Calculations on the reaction O-Zr(NMe2)3* + OH → O-Zr(NMe2)2(OH)* + NMe2 (ligand's substitution by a radical; following O-H* + Zr(NMe2)4 → O-Zr(NMe2)3* + HNMe2; the grafted Zr is bonded to one O and one OH of the surface) on α-cristobalite SiO2(101) with 4.9 single silanols per nm² (1.63 nm² cell) with ωB97M-V//r2SCAN+rVV10 (remark: not checked against measurements; the starting surface has a lower form) yield a reaction energy ΔE, separated reactants → separated products of -1.66 eV.

Calculations on an O atom (bonded to H and O; donating an H bond to O) of intact adsorbed H2O2 on bare (001) surface of monoclinic HfO$_2$ (coverage 0.95 per nm²) with r2SCAN ΔSCF on r2SCAN+rVV10 geometries (remark: not checked against measurements; the surface is metastable, as it has a lower form; at best metastable, as a reacted form is lower; a bond of the surface opens; less sure, as electrons probably drifted into a level that the hole pulls down) yield an O 1s CLS vs. gaseous H$_2$O$_2$ (O site bonded to H and O) of -1.68 eV and a final-state effect on the O 1s CLS relative to gaseous H$_2$O$_2$ (O bonded to H and O) of -2.56 eV.

Calculations on an O atom (bonded to 1 Ga and 3 Zn; 3.43 Å from the defect) at an O vacancy holding one H (charge +1; as H on metal; the missing O was bonded to 1 Ga and 2 Zn; nearest metals Ga at 1.7 Å, Zn at 1.9 Å, Zn at 3.3 Å, Zn at 3.3 Å and Ga at 3.3 Å) in amorphous GaZnO_x (Ga/Zn = 1/2) with HSE06 on r2SCAN geometries (remark: such values missed their lab check; a learned potential made the glass) yield an electric quadrupole coupling constant C_Q of the O-17 nucleus of -2.29 MHz.

Calculations on V_Si near the Al$_2$O$_3$/4H-SiC(0001) interface (4.0 Å into the 4H-SiC from interface 2, the C face, (000-1), of 4H-SiC against Al2O3, at a site bonded to 4 C) with HSE (remark: one site in one model; the defect moves or rebonds away from this site; includes a wider rearrangement of the stack; involves a charge that breaks a bond of the interface's own; not converged with the cell's size; this method missed its lab check) yield a vertical (-2 → -3) level relative to the valence band maximum of 4H-SiC of 2.80 eV, an E$_{rel}$ (q: -2 → -3, after the vertical transition) of 0.39 eV, a vertical (-3 → -2) level relative to the valence band maximum of 4H-SiC of 2.01 eV, an E$_{rel}$ (q: -3 → -2, after the vertical transition) of 0.41 eV and a 1D configuration coordinate offset ΔQ, charge states -2/-3 of 0.9 amu^½ Å.

With optB88-vdW//rev-vdW-DF2, we obtain for the reaction Co(CH2CHCH2)(CO)3* → Co(CH2CHCH)(CO)3* + H* on Co/Si-terminated CoSi(100) precovered with 3.8 CO per nm² (1.56 nm² cell) (remark: the same calculation in rev-vdW-DF2 missed its lab check on clean surfaces' barriers; the clean surface was searched harder than the layer; the clean surface's value is doubtful; the clean surface's cell may differ in width; it binds differently on the clean surface) a coverage-induced shift of the transition-state energy from its clean-surface value, both relative to the gas phase of 0.44 eV.

Calculations on an In atom (bonded to 6 O; to 5 O without the defect; 3.83 Å from the defect) at an O vacancy (charge +2; the missing O was bonded to 3 In; nearest metals In at 2.7 Å, In at 2.7 Å, Ga at 2.8 Å, In at 2.9 Å and In at 3.2 Å) in amorphous In-Ga oxide (In:Ga = 1:1) with HSE06 on r2SCAN geometries (remark: such values missed their lab check, which had only other elements; a learned potential made the glass) yield a ¹¹⁵In nuclear quadrupole coupling constant (C_Q) of 211 MHz.

With r²SCAN, we obtain for an In atom (bonded to 5 O; 3.75 Å from the defect) at an O vacancy holding two H (charge +2; as one H on metal and a hydroxyl; the missing O was bonded to 3 In and 1 Zn; nearest metals In at 2.1 Å, In at 2.1 Å, In at 2.6 Å, Zn at 2.9 Å and In at 3.2 Å) in amorphous InZnO_x (In/Zn = 2/1) (remark: not checked against measurements; a learned potential made the glass; without the cell's charged background, about 0.2 eV higher per unit of positive charge; with the core hole its sign may differ) a ΔE$_B$(In 1s, initial state) with respect to the pristine-film In average of -0.19 eV and an In 1s binding energy shift without final-state effects, relative to the same atom in the absence of the defect of -0.04 eV.

Calculations on WOCl$_4$(thf) → WOCl$_3$(thf) + Cl in the gas phase (thf: tetrahydrofuran) with r2SCAN-D4//ωB97X-D3(BJ) (remark: not checked against measurements) yield a bond cleavage energy at 0 K of 2.82 eV.

Calculations on a Si vacancy near the interface of SiO2 on relaxed Si0.75Ge0.25(001) (1.2 Å into the Si0.75Ge0.25 from interface 1, at a site bonded to 1 Ge + 1 O + 2 Si, Fermi level at the VBM of Si0.75Ge0.25, against Si) with r²SCAN (remark: one site in one model; includes a wider rearrangement of the stack; its rebonding leaves an atom further out short of a bond; not converged with the cell's size; not checked against measurements) yield a formation energy for a defect charge of -1 of 3.20 eV and a formation energy for a defect charge of -2 of 3.96 eV.

Calculations on the reaction Ca-O + H2 → Ca-H + H-O of one molecule with one Ca-O bond in non-crystalline CaMgSi$_2$O$_6$ (at one 2.36 Å bond picked as typical, with the attacked Ca bonded to 6 O, and the leaving O to 1 Si, 1 Mg and 1 Ca at angles of 104° and 129° to the bond, with the molecule beside it, before it reacts) with r2SCAN+rVV10 (remark: a learned potential made the glass) yield a Bader charge on Ca at the site of attack of 1.66 e, a q$_{Bader}$(leaving O) of -1.61 e, a net Bader charge on the reacting molecule's attacking H of 0.02 e and an AIM charge on the hydrogen atom being transferred of -0.05 e.

Calculations on the ($\mathrm{C_{O}}$–$\mathrm{W_{Hf}}$) defect complex in ordered Hf$_{0.5}$Zr$_{0.5}$O$_2$ (Pc, no. 7) (an ordered alloy, in its lowest form at each charge) with DD-r2SCAN (remark: not checked against measurements) yield a lowest eigenvalue of the elastic dipole tensor in charge state -2, with the Fermi level at the VBM (positive for lattice expansion) of 3.9 eV, an intermediate principal value of the elastic dipole tensor (positive = expansive) for charge state -2, Fermi level at the VBM of 11.2 eV and a largest elastic dipole eigenvalue at charge -2, Fermi energy at the valence-band maximum (positive if the lattice expands) of 17.6 eV.

With LAK ΔSCF on r2SCAN geometries, we obtain for a Zn atom (neighbours O at 1.93, 2.08 and 2.09 Å; H at 1.63 and 2.19 Å; nearest metal Zn at 2.72 Å; 1.63 Å from the defect) at an O vacancy holding two H (charge 0; as two H on metals; the missing O was bonded to 4 Zn; nearest metals Zn at 2.0 Å, Zn at 2.1 Å, Zn at 2.4 Å, Zn at 2.8 Å and Zn at 2.9 Å) in amorphous GaZnO_x (Ga/Zn = 1/5) (remark: not checked against measurements; a learned potential made the glass; includes a lasting rearrangement of the glass) a core-electron binding energy shift ΔCEBE of Zn 2p from the Zn mean in the defect-free film of 0.61 eV.

Calculations on the ($\mathrm{Va_{Si}}$–$\mathrm{H_{i}}$) defect complex in 4H-carborundum (P6$_3$mc, no. 186) (on the hexagonal site of Si, net spin 1 μB at charge 0 and 2 μB at charge -1) with HSE (remark: may be a broken-symmetry spin state; the spin is unsure; such values missed their lab check) yield a Franck–Condon energy E$_{FC}$ in final charge state 0, from the ground-state geometry of initial charge state -1 of 0.27 eV, a Huang–Rhys factor in charge state 0, starting from the geometry of charge state -1 of 4.1, an effective harmonic phonon energy of the q = 0 potential energy curve in the 0/-1 configuration coordinate diagram of 54 meV, a Franck–Condon energy E$_{FC}$ in final charge state -1, from the ground-state geometry of initial charge state 0 of 0.27 eV, a Huang–Rhys factor in charge state -1, starting from the geometry of charge state 0 of 4.1 and an effective harmonic phonon energy of the q = -1 potential energy curve in the 0/-1 configuration coordinate diagram of 54 meV.

With r²SCAN, we obtain for an Ga atom inserted into amorphous Ta$_3$N$_5$ (charge +3, mean over cells' lowest sites) (remark: a learned potential made the glass) a Bader partial charge of gallium of 1.73 e and a N↑ − N↓ of 0.0 μ_B.

Calculations on the ($\mathrm{Al_{Y}}$–$\mathrm{O_{i}}$) defect complex in cubic yttrium sesquioxide (charge -2, C1 symmetry, local vibrational mode: the 4th highest of 5) with r²SCAN (remark: may lie within the host's longitudinal optical band) yield a fraction of the mode's kinetic energy on one O atom 1.83 Å from the defect Al atom of 0.37, a fraction of the mode's kinetic energy on one O atom 1.80 Å from the defect Al atom of 0.15, a mode kinetic energy fraction on the defect Al of 0.09, a mode KE fraction on an O neighbour at 2.55 Å from the defect O (higher value of 2 such neighbours) of 0.07, a mode KE fraction on an O neighbour at 2.55 Å from the defect O (lower value of 2 such neighbours) of 0.06 and a fraction of the mode's kinetic energy on one O atom 1.79 Å from the defect Al atom of 0.03.

With ωB97X-D3(BJ), we obtain for the transition state of the gas-phase silylation MoO2I2 + SiHCl3 → MoO2(SiCl3)I + HI (singlet path) a bond-breaking Mo···I distance of 2.98 angstrom, a Mayer bond order of the scissile molybdenum–iodine bond of 0.53, a bond-breaking H···Si distance of 2.09 angstrom, a Mayer bond order of the scissile hydrogen–silicon bond of 0.08, a length of the forming Mo–Si bond of 2.62 angstrom and a Mayer bond order of the incipient Mo···Si bond of 0.76.

With GGA-PBEsol, we obtain for CdTe (F-43m) (in shear on (110) along [1-10], other stresses relaxed) (remark: past the first instability in r2SCAN) a shear component of the Cauchy stress at an imposed shear strain of 49% of 2.46 GPa, a shear component of the Cauchy stress at an imposed shear strain of 52.5% of 2.54 GPa, a shear component of the Cauchy stress at an imposed shear strain of 56% of 2.62 GPa, a shear component of the Cauchy stress at an imposed shear strain of 59.5% of 2.58 GPa and a shear component of the Cauchy stress at an imposed shear strain of 63% of 2.22 GPa.

Calculations on a Zr atom (bonded to 5 O at 2.09 to 2.22 Å and 1 Al at 3.03 Å; 2.0 Å from the defect's centre; 0.9 Å into the amorphous ZrO2 from the interface) at an O vacancy (charge -1; spin moment 1 μB; 0.1 Å into the amorphous Al2O3 from the interface) in a stack of non-crystalline ZrO$_2$ layer over a non-crystalline Al$_2$O$_3$ underlayer with HSE06 ΔSCF (remark: atoms' shifts narrowly missed their lab check; one small model of the interface; the mean of any spin-split line) yield a zirconium 3d binding energy minus its average over the interior of the amorphous ZrO$_2$ lacking the defect of -1.93 eV.

With harmonic transition-state theory on rev-vdW-DF2, we obtain for the formation of Mo(PF$_3$)$_4$* and NH* from Mo(NH)(PF$_3$)$_4$* on the Mo/N-terminated (001) facet of β-phase Mo$_2$N (remark: this method missed its lab check on barriers; a bond is so stretched that an adsorbate may be little more than its pieces; further bonds break past the saddle) a log10 k$_f$(200 °C) in s⁻¹ of 8.7, a log10 k$_f$(300 °C) in s⁻¹ of 9.5 and a log10 k$_f$(400 °C) in s⁻¹ of 10.1.

With LDA, we obtain for tetragonal (P42/nmc) Hf0.25Zr0.75O2 with Sc on 12.5% of the cation sites and compensating vacancies on 3.12% of the O sites (stress-free, one quasi-random Zr21Hf7Sc4O62 cell) (remark: the same calculation in r2SCAN+rVV10 missed its lab check) a mean static relative permittivity at constant strain of 34.9, an ε$_{min}$^S (static, smallest principal value) of 23.2, an intermediate principal component of the static permittivity tensor (clamped) of 38.5 and a greatest principal value of the static relative permittivity tensor at zero strain change of 43.2.

With rev-vdW-DF2//r2SCAN+rVV10, we obtain for the reaction PHC(CH3)3* → PC(CH3)3* + H* (decomposition of an adsorbed fragment; the group's H moves to a surface Ge atom that is three or more bonds from its site, and its P atom bonds to a surface Ge atom that is two bonds from its site) at the two atoms of one dimer (Ge-PHC(CH3)3 and Ge-H) on otherwise clean germanium (001)-(2×1) surface (2.56 nm² cell) (remark: not checked against measurements) an energy of reaction of 0.30 eV and a ΔE$_r$ (product at best site found) of 0.17 eV.

With HSE, we obtain for Ga vacancy near the pseudomorphic Al$_{0.5}$Ga$_{0.5}$N/GaN(0001) interface (6.0 Å into the Al0.5Ga0.5N from interface 2, the N face, (000-1), of GaN against Al0.5Ga0.5N, at a site bonded to 4 N) (remark: one site in one model; one charge is only metastable; the defect moves or rebonds away from this site; not converged with the cell's size; this method missed its lab check) an E$_{rel}$ (q: +4 → +3, after the vertical transition) of 0.77 eV and a 1D configuration coordinate offset ΔQ, charge states +4/+3 of 1.8 amu^½ Å.

With r2SCAN with HSE06 band edges, we obtain for the $\mathrm{Co_{i}}$ defect in orthorhombic silicon carbodiimide nitride (Aea2, no. 41) (remark: a lower state may be missing; less sure for a partly filled d or f shell; the host's gap may be too narrow) a (+/0) CTL above the VBM of 3.09 eV and a (+/0) CTL below the CBM of 2.69 eV.

Calculations on Mo(acac)3 adsorbed on Mo(110) precovered with 6.8 NH per nm² (1.75 nm² cell, acac: acetylacetonate) with rev-vdW-DF2 yield a minimum Mo-Mo bond length between adsorbate and surface of 2.56 angstrom, a shortest C–Mo bond length between adsorbate and surface of 2.23 angstrom, a shortest O–Mo bond length between adsorbate and surface of 2.05 angstrom, a d$_{max}$(C-C) within the adsorbate of 1.53 angstrom, a maximum Mo-O bond length within the adsorbate of 2.21 angstrom and a maximum C-O bond length within the adsorbate of 1.47 angstrom.